First-principles data

Calculations on Si$_{3}$Ge:P (space group P-4m2, 12.5% of Ge sites, [P] = 1.5×10²¹ cm⁻³) (ordered alloy, periodic array of neutral dopants, at the undoped r2SCAN lattice, no spin-orbit coupling) with r2SCAN (remark: the same calculation in HSE06 missed its lab check; the sampled k-points may miss some valleys) yield an E$_{F}$ − E$_{V}$ of 1.070 eV, an optical (conductivity) effective mass of electrons of 0.469 m_e and an unscreened plasma frequency of 2.10 eV.
Calculations on the reaction [C5H13O2Si]* + Ru(EtCp)2 → EtCp* + [C5H13O2Si]Ru(EtCp)* (Ru(EtCp)2 = bis(ethylcyclopentadienyl)ruthenium) at a full inhibitor layer of trimethoxy(propyl)silane (bound by Si(nPr)(OMe)3 → SiC5H13O2* + CH2O* + ½ H2; 2.0 per nm²) on clean (110) surface of molybdenum (1.54 nm² cell, gas at 10 Pa) with transition-state theory on r2SCAN+rVV10 (remark: not checked against measurements; from a constrained structure, not a true saddle; the final products' energy is unknown; with estimated vibrations) yield a base-10 logarithm of the per-site net rate in s⁻¹ at 150 °C, assuming no competing reactions of -38.2, a base-10 logarithm of the per-site net rate in s⁻¹ at 250 °C, assuming no competing reactions of -31.2 and a base-10 logarithm of the per-site net rate in s⁻¹ at 350 °C, assuming no competing reactions of -26.4.
With PBEsol on HSE06 geometries, we obtain for the (B$_{\mathrm{Si}}$ + O$_{\mathrm{N}}$) complex in beta-Si$_{3}$N$_{4}$ (charge -1, spin 1/2, on the N site with 3 Si at a mean 1.74 Å, about C1 symmetry, nucleus: Si with 4 N at 1.71 to 1.80 Å and 1 B at 2.27 Å, 2.27 Å from the atom with the most spin) (remark: this charge is never the stable one) a Voronoi atomic spin population ρ of 0.106 electrons.
With HSE06 ΔSCF on r2SCAN+rVV10 geometries, we obtain for a Sn atom (bonded to 4 C) of gaseous tetraethyltin (SnEt4) (isolated molecule) (remark: its calibration, in a metal, may not carry over) a Sn 3d5/2 CEBE (vs. vacuum, calibrated to one measured line) of 490.82 eV.
Calculations on a Cl atom (bonded to Si of the surface) of reacted SnCl4 (split into Cl3Sn (on Si) and Cl (on Si)) on H–Si(100)(2×1) with one Si–H bond per dimer atom (coverage 0.85 per nm²) with HSE06 ΔSCF on r2SCAN+rVV10 geometries (remark: not checked against measurements; other products may be lower) yield a chemical shift ΔE$_{b}$ of the chlorine 2p3/2 binding energy relative to chlorine bonded to tin in SnCl$_{4}$ vapour of -2.51 eV.
Calculations on the reaction RhO(chd)* → Rh(chd)* + O* on Rh(211) (chd: 1,3-cyclohexadiene) with harmonic transition-state theory on optB88-vdW//rev-vdW-DF2 (remark: the same calculation in rev-vdW-DF2 missed its lab check on barriers) yield a log₁₀ of the forward rate constant k$_{f}$ (s⁻¹) at 200 °C of 11.5, a log₁₀ of the forward rate constant k$_{f}$ (s⁻¹) at 300 °C of 11.7, a log₁₀ of the forward rate constant k$_{f}$ (s⁻¹) at 400 °C of 11.9 and a log10(k$_{rev}$/s⁻¹) at 300 °C, per site at unit coverages of 8.3.
With r2SCAN+rVV10//rev-vdW-DF2, we obtain for loss of a C atom from CHC* to the Ni/Si-terminated NiSi(111) surface, leaving CH* + C* (remark: the same calculation in rev-vdW-DF2 missed its lab check; the saddle has no imaginary mode on a rigid slab; the surface itself rearranges; the barrier may be too low, as DFT didn't follow the whole path) a reaction barrier measured from the adsorbed reactant of 1.56 eV.
Calculations on an O atom (bonded to 3 In and 1 Zn; 3.66 Å from the defect) at interstitial H (charge +1; as a hydroxyl; nearest metals In at 2.5 Å, In at 2.6 Å, In at 2.7 Å, In at 2.9 Å and In at 3.0 Å) in a-In-Zn-O (cation ratio In:Zn = 5:1) with r2SCAN (remark: not checked against measurements; a learned potential made the glass; without the cell's charged background, about 0.2 eV higher per unit of positive charge; with the core hole its sign may differ) yield an O 1s binding energy shift in the initial-state approximation, relative to the O mean in the pristine film of -0.07 eV and an initial-state chemical shift of the O 1s XPS binding energy from the same atom's defect-free value of -0.09 eV.
Calculations on (cyclopentadienyl)tris(dimethylamido)hafnium adsorbed on clean (0001) surface of cobalt (0.84 nm² cell) with r2SCAN+rVV10 (remark: crowded by its periodic images) yield a closest approach of the molecule's Hf to any surface Co atom of 2.93 Å, a closest approach of the molecule's N to any surface Co atom of 2.15 Å, a maximum Hf-N bond strain in the molecule on adsorption of 5 % and a net molecular charge in the adsorbed state (Bader partitioning) of -0.17 e.
Calculations on vapor-phase CH$_{4}$ addition to OsO$_{4}$ producing OsO$_{2}$(CH$_{3}$O)(OH) with ωB97X-D3(BJ) yield a Hirshfeld charge of the osmium atom in the product of 0.74 e and a Hirshfeld charge of the carbon atom in the product of -0.04 e.
Calculations on wurtzite GaN alloyed with In at 33.3% of the cation sites ((0001) film at +3% biaxial strain, one quasi-random Ga32In16N48 cell, single domain) with LDA (remark: the same calculation in r2SCAN+rVV10 missed its lab check) yield an effective piezoelectric coefficient d$_{33}$,f of a clamped film along the film normal of 5.07 pm/V.
With PBEsol, we obtain for the band of the Si-O stretch of O bonded to two Si (mixed with the O-Si stretch of SiH3 bonded to O; one mode per cell) at the reacting site after the step O-H* + SiH3(NiPr2) → O-SiH3* + HNiPr2 on alpha-cristobalite SiO$_{2}$ (101) surface carrying 4.9 × 10¹⁴ single silanols/cm² (1.6 nm² cell) (remark: not checked against measurements; the product may have lower forms) an absolute IR intensity A per cell (E-field perpendicular to the surface) of 240 km/mol.
Calculations on AlHCl/NiAl(110) with mixed Al/Ni termination with RPBE//rev-vdW-DF2 (remark: the same calculation in rev-vdW-DF2 missed its lab check) yield a formation energy relative to Al(s) and HCl(g) of -1.70 eV.
Calculations on an O atom (bonded to 2 Ga and 1 Zn at 1.85 to 1.93 Å) in a-InGaZnO$_{4}$ (cooling rate 3 K/ps) (defect-free, quenched sample 7) with HSE06 on r2SCAN geometries (remark: such values missed their lab check; a learned potential made the glass) yield an oxygen-17 quadrupolar coupling C_Q of 4.13 MHz.
With PBE0-D3(BJ)//ωB97X-D3(BJ), we obtain for the gas-phase dissociative electron attachment e⁻ + CuCp(NMe3) → Cu(NMe3) + Cp⁻ (remark: not checked against measurements) a thermodynamic threshold (T = 0 K) of 1.39 eV.
Calculations on C (space group Fd$\bar{3}$m, #227) (under a constant hydrostatic pressure of 4 GPa, in tension along [111], other stresses relaxed, stress and strain counted from the hydrostatic state) with r2SCAN yield a lateral strain ε$_{lat}$ parallel to [1$\bar{1}$0] at 13.2% axial extension of -0.5 %, a lateral strain ε$_{lat}$ parallel to [1$\bar{1}$0] at 13.8% axial extension of -0.6 %, a lateral strain ε$_{lat}$ parallel to [1$\bar{1}$0] at 14.4% axial extension of -0.6 % and a lateral strain ε$_{lat}$ parallel to [1$\bar{1}$0] at 15% axial extension of -0.7 %.
With r2SCAN+rVV10//rev-vdW-DF2, we obtain for the CNH$_{2}$/TiSi$_{2}$(021) adsorption system (C49 phase, Si outermost layer, axes ordered a < c < b) (remark: the same calculation in rev-vdW-DF2 missed its lab check) an E$_{form}$ (ref. CH$_{4}$(g), NH$_{3}$(g), H$_{2}$(g)) of 1.59 eV.
Calculations on the transition state of the gas-phase addition Ta((CH3)3CN)(N(CH3)2)3 + CH3OH → Ta((CH3)3CNH)(N(CH3)2)3(CH3O) (singlet path) with ωB97X-D3(BJ) yield an imaginary-mode wavenumber (magnitude) of 1416 1/cm and a Hirshfeld fragment charge (first reactant) of 0.09 e.
With RPBE//rev-vdW-DF2, we obtain for the reaction N2* → 2 N* on Ru(0001) precovered with 9.8 NH per nm² (1.02 nm² cell) (remark: the barrier may be too high, as the path starts above the reactants' lowest state; the layer rearranges into a higher form than its reference, and a lower one may exist) an E$_{a}$,rev (from separately adsorbed products) of 1.92 eV, a saddle-point energy with respect to the gaseous reactant of 3.06 eV and a transition-state destabilization relative to the clean surface, both energies referenced to the gas (positive = less stable) of 1.54 eV.
With r2SCAN on HSE06 geometries, we obtain for N$_{\mathrm{i}}$ in wurtzite GaN (charge 0, spin 1/2, about Cs symmetry) a net spin magnetization summed over all Ga sites of 0.07 electrons and a net spin magnetization summed over all N sites of 0.93 electrons.
Calculations on Ni$_{\mathrm{Hf}}$ in monoclinic HfO$_{2}$ (in its lowest form at each charge) with HSE06 (remark: the spin is unsure; the supercell may bias an open shell's anisotropy; not checked against measurements) yield a formation energy sensitivity to equibiaxial tensile strain in the (001) plane for the defect with charge 0, ∂E$_{form}$/∂ε of 100 meV/% and a dE_f/dε (uniaxial stress ∥ [100], tensile ε > 0, q = 0) of -2 meV/%.
With LAK on r2SCAN geometries, we obtain for an In atom (bonded to 5 O; 2.90 Å from the defect) at interstitial H (charge -1; as H on metal; nearest metals Zn at 1.7 Å, Zn at 1.7 Å, Zn at 2.9 Å, In at 2.9 Å and Zn at 3.1 Å) in amorphous In-Zn oxide (In:Zn = 1:3) (remark: such values missed their lab check, which had only other elements; a learned potential made the glass; usually not the lowest form at this charge) a C_Q(¹¹⁵In) of 301 MHz.
Calculations on H(ads) on Ir(111) with 1.9 C5H4Et(ads) per nm² already present (1.61 nm² cell) with rev-vdW-DF2 yield a closest H(ads)–Ir(surf) contact of 1.60 Å.
Calculations on the (21-32) twin boundary in hcp Zr with r2SCAN (remark: not checked against measurements; r2SCAN puts another bulk phase lower) yield a work of separation into two free surfaces of 2.99 J/m2.
With r2SCAN, we obtain for hydrogen interstitial close to the amorphous HfO$_{2}$/amorphous Al$_{2}$O$_{3}$ interface (2.3 Å into the amorphous HfO2 from interface 2, bonded to 1 O at charge +1, bonded to 2 Hf at charge -1) (remark: one site in one model; a metastable level in HSE06; the H stays a proton, with its electrons on the stack's own atoms; its depth differs with its charge; the same calculation in HSE06 missed its lab check) a thermodynamic transition level ε(0/-1) relative to the valence band maximum of amorphous HfO$_{2}$ of 1.69 eV.
With ωB97M-V with measured sublimation enthalpies and rev-vdW-DF2's formation energy of the solid, we obtain for the reaction Ti(N(CH3)2)4(g) + 3 Al(CH3)3(g) + 5/2 H2(g) → Al3Ti(s) + 4 CH3NCH2(g) + 9 CH4(g) (remark: this method missed its lab check) a heat of reaction at 298 K (ΔH) of -1.20 eV.
With DD-r2SCAN, we obtain for the (P$_{\mathrm{Si}}$ + H$_{\mathrm{i}}$) complex in 4H-SiC (on the hexagonal site of Si, net spin 1 μB at charge +1 and 0 μB at charge 0, in a metastable form at charge 0) (remark: one charge is never the lowest (negative U); from an extrapolated curve; such barriers missed their lab check, and real ones can be far lower) a classical activation energy for electron capture at charge +1, from the CC diagram of 1.42 eV.
Calculations on an O vacancy with added F near the interface of amorphous Al2O3 on amorphous InGaZnO4 (2.0 Å into the amorphous Al2O3 from interface 2) with HISS (remark: one site in one model; not checked against measurements) yield a dissociation energy for release of a free F atom, defect charge q = +1 in both initial and final states of 7.69 eV.
With HSE06 (relaxed in HSE06), we obtain for interstitial O in amorphous In-Ga-Zn oxide (In:Ga:Zn = 1:3:2) (mean over sites, Fermi level at the conduction band minimum, against ½O2) (remark: a learned potential made the glass; not checked against measurements, and a related check on crystals missed) a formation energy in charge state 0 of 1.01 eV, a formation energy in charge state -1 of 0.12 eV and a formation energy in charge state -2 of -1.61 eV.
Calculations on the Si vacancy on Ca/Si-terminated R-3m CaSi2(11-20) (top atoms shifted to the lowest form found in the cut's own cell) with PBEsol (remark: the same calculation in r2SCAN missed its lab check on pure metals' adatoms; may include the magnetism of the slab's underside; this form of the face wouldn't be stable in equilibrium; the path runs obliquely to this direction) yield a migration energy along [1$\bar{1}$0] of 1.69 eV, an E$_{f}$ + E$_{m}$, diffusion ∥ [1$\bar{1}$0], stoichiometric, 300 °C of 1.91 eV, an activation energy for migration across [1$\bar{1}$0] of 1.69 eV and an activation energy for diffusion perpendicular to [1$\bar{1}$0] (formation + migration), stoichiometric crystal at 300 °C of 1.91 eV.
With HISS, we obtain for a Si vacancy near the interface of SiO2 on Si0.75Ge0.25(110) strained to Si (4.5 Å into the Si0.75Ge0.25 from interface 2, at a site bonded to 1 Ge + 3 Si) (remark: one site in one model; a broken-symmetry spin state; the same calculation in HSE06 missed its lab check) an effective correlation energy U_eff at charge state 0 of 0.85 eV.
Calculations on an O atom (neighbours Zn at 1.98 Å (which has 5 O), In at 2.06 Å (5 O), In at 2.18 Å (5 O); 3.78 Å from the defect) at an O vacancy holding one H (charge -1; as H on metal; the missing O was bonded to 3 In; nearest metals In at 1.5 Å, In at 2.2 Å, Ga at 2.5 Å, In at 2.7 Å and In at 3.5 Å) in amorphous indium gallium zinc oxide with an atomic ratio of In:Ga:Zn = 3:1:2 with LAK ΔSCF on r2SCAN geometries (remark: not checked against measurements; a learned potential made the glass; it may ionize in a larger cell; metals trap two of the electrons, and in HSE06 such forms are almost never as stable as charge +1; includes a lasting rearrangement of the glass; without the cell's charged background, about 0.2 eV higher per unit of positive charge) yield a core-electron binding energy shift ΔCEBE of O 1s from the O mean in the defect-free film of -0.92 eV.